Calculations on C10H7Br3N2O (P-1) with HSE06 yield a calculated VBM–CBM gap of 3.1 eV.
With r2SCAN, we obtain for rhombohedral RhLa2Ca (R-3m) a calculated VBM–CBM gap of 0.0 eV.
With HSE06, we obtain for cubic CrKCs2H6 (Fm-3m) a calculated VBM–CBM gap of 4.8 eV.
Calculations on orthorhombic Tl3BrCl2 (Immm) with HSE06 yield a calculated VBM–CBM gap of 2.9 eV.
Calculations on rhombohedral LaY3B4O12 (R32) with HSE06 yield a calculated VBM–CBM gap of 6.5 eV.
With HSE06, we obtain for Zr2Pt2AlSb (I-42d) a calculated VBM–CBM gap of 1.4 eV.
Calculations on orthorhombic BiBa2KO5 (Immm) with r2SCAN yield a calculated VBM–CBM gap of 2.0 eV.
Calculations on monoclinic Mn3Ca8N8 (C2/m) with HSE06 yield a calculated VBM–CBM gap of 0.0 eV.
Experimentally, PdS (P42/m) has a band gap of 1.6 eV (approximate, n-type). With HSE06, we obtain for tetragonal palladium monosulfide (P42/mmc) a calculated VBM–CBM gap of 1.0 eV.
With r2SCAN, we obtain for orthorhombic Rh6HfMg5 (Cmmm) a calculated VBM–CBM gap of 0.0 eV.
With HSE06, we obtain for Mn2O(BO3) (P21/c) a calculated VBM–CBM gap of 2.5 eV.
With r2SCAN, we obtain for TiNi12Ge3 (P4/mmm) a calculated VBM–CBM gap of 0.0 eV.